With LDA, we obtain for Ag$_2$MnSiSSe$_3$ (space group Cm) (remark: doubtful: it includes the strain energy of another functional's geometry) a ΔE$_f$ of -0.18 eV atom⁻¹.
Calculations on Hf$_2$FeIn (space group P4/mmm) with PET-OMat-S (machine-learned potential) yield a ΔE$_f$ of -0.21 eV atom⁻¹.
With PBEsol, we obtain for EuOBr (space group R$\bar{3}$m) an average DOS within approximately ±0.2 eV of the Fermi level of 1.953 states/eV per atom, a spin polarization near the Fermi level of 100 % and a max. atomic spin moment m$_s$ of 6.072 μB.
With HSE06, we obtain for Cd$_3$Zn$_3$S$_4$Se$_2$ (space group C2/m) (on the lattice of Cd3Sn3S4Se2) an average nearest-neighbor distance of 2.470 angstrom and an average nearest-neighbor distance at the 6-coordinate Zn site of 2.558 angstrom.
With HSE06+D3, we obtain for C6H14Cl4CoP2 (space group P21/c) a calculated band gap of 4.70 eV.
With r²SCAN, we obtain for PbHgTe$_2$ (space group C2/m) (-1.6% biaxial strain in the (010) plane) a volume of 31.4 Å3/atom.
Calculations on WNi5Al4 (space group P4/mmm) with PBEsol (remark: without LO-TO splitting) yield a highest optical phonon frequency at Γ of 350 1/cm.
With HSE06+D3, we obtain for W$_2$TiS$_5$Te (space group Cm) a calculated direct band gap of 0.863 eV.
With PBEsol, we obtain for CdHg$_5$SSe$_5$ (space group P3m1) a calculated band gap of 0.00 eV.
Calculations on Cd$_3$Be$_2$STe$_4$ (space group Cm) with HSE06 yield an effective mass of electrons of 0.17 m_e.
Calculations on GeSn$_2$Zn$_3$O$_6$ (space group P4mm) (on the lattice of CdSn2Zn3O6) with r2SCAN+rVV10 yield an average nearest-neighbor distance of 2.064 angstrom and an average nearest-neighbor distance at the 4-coordinate Ge site of 2.144 angstrom.
Calculations on Cu$_2$BiSbS$_2$F$_4$ (space group Amm2) with rSCAN (remark: doubtful: it includes the strain energy of another functional's geometry) yield a ΔE$_f$ of -1.40 eV atom⁻¹.